First-principles data

gaseous Ti(NEtMe)2, name: bis(ethylmethylamido)titanium
functional: ωB97M-V//ωB97X-D3(BJ)
Ti 3d contribution to the hole orbital after ionisation without geometry relaxation: 51 %
Ti 4s contribution to the hole orbital after ionisation without geometry relaxation: 42 %
root-mean-square (RMS) radius of the orbital from which the electron is removed in vertical ionization: 1.7 Å

gaseous SiHClBr2, name: dibromochlorosilane
functional: ωB97M-V//ωB97X-D3(BJ)
weight of Br-centered 4p orbitals in the relaxed anion's excess-electron orbital: 37 %
weight of Si-centered 3p orbitals in the relaxed anion's excess-electron orbital: 28 %
weight of Si-centered 3s orbitals in the relaxed anion's excess-electron orbital: 23 %
weight of Cl-centered 3p orbitals in the relaxed anion's excess-electron orbital: 5 %
root-mean-square radius of the excess electron's orbital at the optimized anion geometry: 2.3 Å

RuTi (Pm-3m), H trapped at a vacancy of Ru, H next to 1 Ru and 4 Ti
functional: r2SCAN+rVV10 on rescaled r2SCAN geometries
remark: not checked against measurements
E_b of interstitial H to the vacancy (no ZPE, E_b > 0 for attraction): 1.01 eV
zero-point-corrected vacancy binding energy E_bind of interstitial H (ZPE from r2SCAN, positive when binding is favorable): 1.04 eV

zircon (ZrSiO4), H(i)–V(O), lowest formation energy configuration for each q
functional: DD-r2SCAN
remark: the supercell may bias an open shell's anisotropy; not checked against measurements
strain derivative of the defect formation energy, dE_f/dε, for biaxial tension in the (001) plane, q = -2, E_F at the VBM: 30 meV/%
lowest slope of formation energy vs. tensile strain among defect orientations, uniaxial stress along [100], charge -2, Fermi level at the valence band maximum: -31 meV/%
max. dE_f/dε over orientations (uniaxial stress ∥ [100], tensile ε > 0, q = -2, E_F = E_VBM): 59 meV/%

decomposition of surface-bound CH3NC(CH2)NCH3 to surface-bound CH3NCNCH3 and CH2 on silicon-terminated CoSi2(111)
functional: r2SCAN+rVV10//rev-vdW-DF2
remark: not checked against measurements
ΔE_rxn (species adsorbed separately): -0.07 eV

substitutional C at a lattice site 2.2 Å below the stepped Ir(211) surface, C moves off-site on relaxation
functional: rev-vdW-DF2
perpendicular height of carbon measured from the outermost atoms of the clean surface: -0.29 Å
C off-centering distance: 2.35 Å
distance from the carbon atom to its nearest iridium neighbor: 1.99 Å
Bader charge on C: -0.50 e
maximum relaxation distance of any host atom: 0.07 Å

the aqueous cleavage of the Si-N bond of Si(NH2)2F-NHSiH3 (a cluster model of silicon nitride) by HF, 2 further explicit waters, etchant at 1 mol/L, associative path
functional: LC-ωPBE-D3(BJ)/SMD//B3LYP-D4
remark: this method missed its lab check; the vibrations don't confirm a saddle
relative Gibbs energy of transition state 5 (Si–N scission, 25 °C, separated reactants = 0): -29.5 kJ mol⁻¹

dissociative electron attachment to gas-phase InFI2 yielding InI2⁻ + F
functional: B2GP-PLYP-D3(BJ)//ωB97X-D3(BJ)
remark: not checked against measurements
thermodynamic threshold (T = 0 K): 1.10 eV

Y,Ga-codoped polar orthorhombic (Pca2_1) Hf0.5Zr0.5O2 with Y on 6.25% and Ga on 6.25% of the cation sites and compensating vacancies on 3.12% of the O sites, fully relaxed, single Hf14Zr14Y2Ga2O62 SQS
functional: HSE06
remark: not checked against measurements; the cell is held, and may deform if free
⟨ε_∞⟩: 4.41

bare Ru(0001), I atom (bonded to C, and to 3 Ru of the surface) of intact adsorbed EtI, coverage 0.99 per nm²
functional: r2SCAN ΔSCF on r2SCAN+rVV10 geometries
remark: not checked against measurements; at best metastable, as a reacted form is lower
core-level I 3d5/2 binding-energy shift (relative to I bonded to C in gaseous EtI, after adding the adsorbate-free surface's work function): -0.62 eV
initial-state part of the I 3d5/2 shift (relative to I bonded to C in gaseous EtI, after adding the adsorbate-free surface's work function): 2.71 eV
final-state (screening) part of the I 3d5/2 shift (relative to I bonded to C in gaseous EtI, after adding the adsorbate-free surface's work function): -3.33 eV

wz-AlN with a cation-site Fe concentration of 16.7%, fully relaxed, single Al40Fe8N48 SQS
functional: LDA
remark: not checked against measurements; an electronic state is unsure
unit-cell dimension a: 3.102 Å
unit-cell parameter c: 4.963 Å

amorphous In-Ga-Zn oxide (In:Ga:Zn = 3:2:1), O atom (bonded to 3 In and 1 Zn; 3.87 Å from the defect) at an O vacancy (charge 0; the missing O was bonded to 3 In and 1 Ga; nearest metals In at 1.4 Å, Ga at 2.1 Å, In at 2.3 Å, In at 2.6 Å and Zn at 3.3 Å)
functional: r2SCAN
remark: not checked against measurements; a learned potential made the glass; it may ionize in a larger cell; with the core hole its sign may differ
initial-state O 1s core-level binding energy shift relative to the O average in the defect-free film: 0.05 eV
initial-state O 1s core-level binding energy shift relative to the same atom in the defect-free structure: -0.41 eV

bare W(110), methoxo(methyl)bis(methylcyclopentadienyl)hafnium adsorbed on a full inhibitor layer of butanethiol (bound by BuSH → C4H9* + S* + ½ H2; 2.7 per nm²), 1.48 nm² cell
functional: transition-state theory on optB88-vdW//r2SCAN+rVV10
remark: not checked against measurements; with estimated vibrations
Arrhenius activation energy of molecular desorption at 250 °C: 1.01 eV
log10 k_des (k_des in s⁻¹) for desorption of the intact molecule at 150 °C: 6.7
log10 k_des (k_des in s⁻¹) for desorption of the intact molecule at 250 °C: 9.0
log10 k_des (k_des in s⁻¹) for desorption of the intact molecule at 350 °C: 10.5

amorphous SiO2 with 4.1 OH per 100 Å² of surface, reaction O-H* + MoCl5 → O-MoCl4* + HCl at a full inhibitor layer of butyltrihydroxysilane (bound by Si(nBu)(OH)3 + H* → SiC4H11O2* + H2O; 2.8 per nm²), less one molecule per cell,, 1.45 nm² surface unit cell
functional: r2SCAN+rVV10
remark: one patch of a glass that a learned potential made; the slab has a lower form
reacting H–Cl bond distance at the saddle point: 1.93 Å
reacting Mo–O bond distance at the saddle point: 1.93 Å
shortest of 3 reacting O–H distances in the TS geometry: 0.99 Å
r_TS(O–H), longest of 3 reacting contacts: 1.91 Å
reacting Mo–Cl bond distance at the saddle point: 2.51 Å

MgO (magnesium monoxide), Cu(i), N_defect = 1e20 cm^-3, charge state +1, free-carrier scattering omitted
functional: HSE06 (partly with r2SCAN force constants) + T-matrix and Boltzmann transport
remark: the same calculation in r2SCAN missed its lab check on dopants that give free carriers; the defect's scattering is probably a little low; may not be converged in the phonon mesh; rough, as an atom is too loosely held to be harmonic
κ_lat at room temperature with defect-induced IFC changes alone (defect mass set to zero): 34.3 W/(m K)

Al(CH3)3* + RuCl4* → Al(CH3)3Cl* + RuCl3* step on the (100) surface of RuAl with Al termination
functional: harmonic transition-state theory on optB88-vdW//rev-vdW-DF2
remark: the same calculation in rev-vdW-DF2 missed its lab check on barriers; close to its periodic image, so may depend on the cell's size; further bonds break past the saddle
common logarithm of the rate constant of the forward reaction in s⁻¹ per site, at 200 °C and unit coverages: 6.0
common logarithm of the rate constant of the forward reaction in s⁻¹ per site, at 300 °C and unit coverages: 7.1
common logarithm of the rate constant of the forward reaction in s⁻¹ per site, at 400 °C and unit coverages: 7.8

oxygen substituted for one ruthenium atom 2.2 Å beneath the CsCl-type RuSi(110) surface terminated by both ruthenium and silicon, O moves off-site on relaxation
functional: rev-vdW-DF2
remark: metastable, as the impurity lies over 1 eV lower away from the site
perpendicular height of oxygen measured from the outermost atoms of the clean surface: -2.72 Å
O off-centering distance: 1.13 Å
distance from the oxygen atom to its nearest silicon neighbor: 1.76 Å
Bader charge on O: -1.49 e
maximum relaxation distance of any host atom: 0.18 Å

Mo (Im-3m), free-standing 1.27 nm diameter [110] nanowire, 36 atoms per repeat
functional: r2SCAN
remark: not checked against measurements
excess energy with respect to bulk at 0 K: 1.012 eV atom⁻¹
excess energy normalized by the nominal surface area at 0 K: 3.28 J/m^2

AlH(CH3)2F(ads) → AlH(CH3)2(ads) + F(ads) on IrAl(110) with mixed Al/Ir termination
functional: RPBE//rev-vdW-DF2
remark: a bond is so stretched that an adsorbate may be little more than its pieces
activation energy from the adsorbed reactant: 0.95 eV

amorphous phase of In-Ga-Zn-O with 4:2:3 cation stoichiometry, Ga atom (neighbours O at 1.85, 1.85 and 1.89 Å; H at 1.60 Å; nearest metal Zn at 2.89 Å; 1.6 Å from the defect) at interstitial H (charge -1; as H on metal; nearest metals Ga at 1.6 Å, Zn at 2.0 Å, In at 2.7 Å, Zn at 3.0 Å and Zn at 3.3 Å)
functional: r2SCAN ΔSCF
remark: not checked against measurements; a learned potential made the glass; usually not the lowest form at this charge; without the cell's charged background, about 0.2 eV higher per unit of positive charge
Ga 2p core-level shift (CLS) from the mean Ga binding energy in the pristine film: -0.25 eV

a shorted capacitor of tetragonal (P4mm) PbTiO3 (001) between V(001) electrodes, 17 cation planes thick, ending in PbO, bcc V strained to fit the film, abrupt single-domain model
functional: r2SCAN+rVV10
remark: the same calculation in HSE06 missed its lab check; the electrode is strained by up to 7.9%; carriers spilled into the film in r2SCAN+rVV10, so barriers and fields reflect a pinned band edge, not the interface
Φ_n (P pointing away from the interface): -0.01 eV
conduction-band offset from the electrode Fermi level (P toward the interface): 0.09 eV
Φ_p (P pointing away from the interface): 2.07 eV
depth of the valence-band maximum below the electrode Fermi level (P toward the interface): 1.97 eV

Al (aluminium) (No. 225), Co solute substituting for Al at the 60° dislocation with Burgers vector 1/2⟨110⟩, dislocation with b = 1/2⟨110⟩ lying along ⟨110⟩ in the (111) slip plane, defect–image distance 8.5 Å along the line
functional: r2SCAN on PBEsol geometries
remark: this method missed its lab check
dislocation binding energy E_b (E_b > 0 means attraction): 0.39 eV

gaseous ScF2, name: scandium difluoride
functional: ωB97X-D3(BJ)
harmonic wave number ν̃ of vibration 1 of 3 in order of increasing energy: 137 cm^-1
harmonic wave number ν̃ of vibration 2 of 3 in order of increasing energy: 639 cm^-1
harmonic wave number ν̃ of vibration 3 of 3 in order of increasing energy: 705 cm^-1

amorphous In-Ga-Zn oxide (In:Ga:Zn = 3:1:2), O atom (bonded to 2 In and 2 Zn; 3.76 Å from the defect) at interstitial H (charge +1; as a hydroxyl; nearest metals In at 2.6 Å, In at 2.7 Å, In at 2.7 Å, Zn at 2.9 Å and Ga at 3.0 Å)
functional: HSE06 on r2SCAN geometries
remark: such values missed their lab check; a learned potential made the glass; the structure isn't a minimum in HSE06
C_Q(¹⁷O): 2.57 MHz